First-principles data

Formula & Space group & System & Method & Remark & ⁶⁷Zn Fermi contact parameter a [MHz] & ⁶⁷Zn anisotropic hyperfine constant b (A∥ = a + 2b) [MHz] \\
\hline
InGaZnO$_4$ (indium gallium zinc oxide) & P2/m, No. 10 & (V$_{\mathrm{Ga}}$ + Sn$_{\mathrm{Ga}}$) complex, Ga and Zn ordered in rows, charge -1, spin 1/2, about C1 symmetry, nucleus: Zn with 4 O at 1.96 to 1.99 Å, 1.99 Å from the atom with the most spin & DD-PBE0 on HSE06 geometries & this charge is never the stable one; the isotropic part lacks core polarization & -15.8 & -1.30 \\
wurtzite zinc monoxide & - & V$_{\mathrm{O}}$, charge +1, spin 1/2, about C3v symmetry, nucleus: Zn with 3 O at 1.92 Å, 3.41 Å from the atom with the most spin & DFT-HSE06 & this charge is never the stable one; the isotropic part lacks core polarization & 39.2 & 4.71 \\
beta-Ga2O3 & C2/m & Zn on Ga's site, charge +1, spin 1, on the Ga site with 4 O at a mean 1.84 Å, about Cs symmetry, nucleus: Zn with 4 O at 1.85 to 2.01 Å, part of the defect, 2.01 Å from the atom with the most spin & PBEsol on HSE06 geometries & the isotropic part lacks core polarization & -10.3 & 1.52 \\